Within r2SCAN, Al1 B2 N3 in I4̄m2 (at p = 1.5 GPa) is found to have a lattice parameter a of 2.708 Å, a length of lattice vector c of 11.88 Å, a theoretical density of 3.456 g/cm3, an average nearest-neighbor distance of 1.646 Å, a shortest bond length from N to its first coordination sphere of 1.610 Å and a longest N–X distance (X = first-shell neighbor) of 1.617 Å.
Al2 B1 P2 Sb1 in P3m1 was studied in PBEsol (remark: without LO-TO splitting), where its highest-frequency Γ mode without LO–TO splitting equals 672 cm^-1.
Within r2SCAN, Ag4 Rh1 in I4/m (+1.2% [001] uniaxial strain) is found to have a mean transverse normal strain of -0.480 %.
Within LDA, ordered Sn₀.₅Ge₀.₅S₀.₅Se₀.₅ in Pmmn is found to have a formation energy from the elements of -0.39 eV per atom.
Within HSE06+BSE, barium aluminum tantalate in Fm3̄m is found to have a binding energy of the lowest Q = 0 exciton of 0.766 eV and a BSE refractive index at 589 nm of 2.201.
ordered GaTe₀.₅Se₀.₅ in R3̄m (sheared by +3% between the [112̄0] and [11̄00] axes) was studied in PET-OMAD-S (machine-learned potential), where its E(ε) − E(0) equals 1.394 meV/atom and its shear stress equals 0.665 GPa.
C1 Co1 Mg1 Ni2 in P4/mmm was studied in HSE06 (remark: doubtful: a missing or small moment may come from starting with too little spin, or none), where its ω_max(Γ) of the simulation cell equals 854.9 cm^-1.
Within r2SCAN, ordered ZnPbSe₀.₅S₁.₅ in Pm is found to have a lowest Γ-point phonon frequency excluding acoustic modes (imaginary reported as negative) of 42.65 cm^-1.
Cl3 Cs2 K1 in P3̄m1 was studied in r2SCAN (remark: without LO-TO splitting), where its highest-frequency Γ mode without LO–TO splitting equals 163 cm^-1.
Al1 In1 O3 in Pm3̄m was studied in SevenNet-l3i5 (machine-learned potential), where its Hill shear modulus equals 85.78 GPa, its Young's modulus E in the Hill approximation equals 224.0 GPa, its C11 equals 294.6 GPa, its C12 equals 140.9 GPa, its C44 equals 92.30 GPa and its Poisson's ratio νH in the Hill approximation equals 0.306.
Within r2SCAN, Si3Se4 in Pbam (remark: doubtful: the cells may differ in a second way, such as a distortion that only some of them made, so their differences needn't come from the stated change) is found to have a lowest Γ-point phonon frequency excluding acoustic modes (imaginary reported as negative) of 22.33 cm^-1.
Within PBEsol, Ag1 I4 Li2 Na1 in I4̄2m (-1.5% [110] uniaxial strain) is found to have a mean atomic volume of 34.8 A^3/atom.
Within r2SCAN, NbNiGe in P63mc (on the lattice of ZrNiGe) is found to have an intrinsic resistivity at 300 K of 110.9 micro-ohm cm.
Ti3Ag2NiGaAl2 in Amm2 was studied in SevenNet-0 (machine-learned potential) (remark: doubtful: it relaxed to a cell whose proportions differ from the given one's by over 8%), where its lowest Γ-point phonon frequency excluding acoustic modes (imaginary reported as negative) equals 67.83 cm^-1.
SnGeSi4 in P3m1 (at 2 GPa) was studied in LDA, where its mean atomic volume equals 21.7 A^3/atom.
Within vdW-DF3-opt1, CaMgGa3 in I-4m2 (remark: doubtful: it includes the strain energy of another functional's geometry) is found to have a formation energy from the elements of -0.42 eV per atom.
Within LDA, Ir1 Nb1 Si1 in F4̄3m (with the lattice vectors of NbIrGe) is found to have a lowest Γ-point phonon frequency excluding acoustic modes (imaginary reported as negative) of 222.8 cm^-1.
ZrPt2Ge3 in Pm was studied in r2SCAN, where its mean atomic volume equals 19.2 A^3/atom.
Within MS-PBEl, BaMgSbF in P4/nmm is found to have a mean atomic volume of 26.8 A^3/atom.
Within r2SCAN, zinc peroxide in Pa3̄ is found to have a lattice thermal conductivity (κxx + κyy + κzz)/3 at room temperature of 12.66 W/m-K and an orientation-averaged phonon thermal conductivity at room temperature for isotopically pure material of 12.95 W/m-K.
Within PBEsol, V3Co in Pm-3n is found to have an intrinsic resistivity at 300 K of 26.2 micro-ohm cm.
Within PET-OMAD-S (machine-learned potential), ordered Ga₀.₅Al₀.₅P in P3m1 (sheared by +2.4% between the [11̄00] and [0001] axes) is found to have an E(ε) − E(0) of 1.356 meV/atom and a shear stress of 0.874 GPa.
Within PBEsol, Mo1 Pt1 in Pmma (-1% [001] uniaxial strain) is found to have a lowest Γ-point phonon frequency excluding acoustic modes (imaginary reported as negative) of 99.17 cm^-1.
Within HISS, ordered In₀.₅Ga₀.₅As in Cm (-0.75% equibiaxial strain in (001)) is found to have a mean atomic volume of 24.8 A^3/atom.